Simulation summary

According to r2SCAN meta-GGA, PtGe₂ in contact with diamond (111) has an interfacial energy of 3.58 J/m^2.